1. Fr2LiAs (Cmcm): r2SCAN+rVV10 shifted to the HSE06 gap calculated blueshift of the absorption onset from the bandgap 0.44 eV, photon energy at which the direct absorption coefficient reaches 10 μm⁻¹ 2.13 eV, direct absorption coefficient at 589 nm 7.9 per μm, ideal solar conversion efficiency of a 0.5 micron thick PV cell without phonon-assisted absorption 19.8 %
2. Cs<sub>2</sub>AgCrS<sub>4</sub> (#70): r2SCAN+rVV10 magnetic moment at the Cr site 1.20 μ_B, magnetic moment at the S site -0.06 μ_B
3. Sr<sub>2</sub>NiZn<sub>4</sub>Ga<sub>3</sub> (#115): r2SCAN Ni 3d PDOS per atom integrated over occupied states 9.1, Ni 3d-band center vs. E<sub>F</sub> (occupied states) -1.34 eV, Zn 3d PDOS per atom integrated over occupied states 10, Zn 3d-band center vs. E<sub>F</sub> (occupied states) -7.39 eV, Ga 4s PDOS per atom integrated over occupied states 1.6, Ga 4s-band center vs. E<sub>F</sub> (occupied states) -6.34 eV
4. ZrTaAl<sub>4</sub> (#216): r2SCAN calculated energy gap 0.00 eV
5. CsAm<sub>2</sub>Cl<sub>8</sub> (#12): r2SCAN+rVV10 6d-projected local density of states at the Fermi level per eV per americium atom 0.017, 5f-projected local density of states at the Fermi level per eV per americium atom 2.14, 3p-projected local density of states at the Fermi level per eV per chlorine atom 0.31
6. Mn<sub>5</sub>Rh (#65): r2SCAN mean Mn Bader volume 13.2 Å^3, mean Rh Bader volume 18.9 Å^3
7. Cu6Ag (Immm): r2SCAN electronic density of states at the Fermi level N(E<sub>F</sub>) 0.30 per eV per atom
8. La<sub>2</sub>Co<sub>3</sub>CuGe<sub>4</sub> (#115): r2SCAN mean La Bader volume 21.1 Å^3, mean Co Bader volume 14.2 Å^3, mean Cu Bader volume 14.3 Å^3, mean Ge Bader volume 19.2 Å^3
9. InTaTeO<sub>5</sub>(TeO<sub>3</sub>) (#29): r2SCAN electric field gradient V<sub>zz</sub> at In -5.08 ×10²¹ V/m², η of the EFG at In 0.40, magnitude of the In quadrupole coupling constant 94.8 MHz, maximum indium nuclear quadrupole resonance (NQR) frequency 15.6 MHz, electric field gradient V<sub>zz</sub> at Ta 24.9 ×10²¹ V/m², η of the EFG at Ta 0.12
10. ScHfAu<sub>4</sub> (#12): r2SCAN nearest-neighbour spacing d(Au–Au) 2.88 Å, shortest Hf–Au distance 2.88 Å, shortest Sc–Au distance 2.90 Å
11. Ba<sub>2</sub>Pd<sub>3</sub>In (#166): r2SCAN resistivity × MFP, worst axis 22.0 ×10⁻¹⁶ Ω m²
12. Mg<sub>2</sub>Rh<sub>5</sub>SnP<sub>2</sub> (#127): r2SCAN shortest Rh–P distance 2.32 Å, shortest Mg–P distance 2.67 Å, shortest Rh–Sn distance 2.74 Å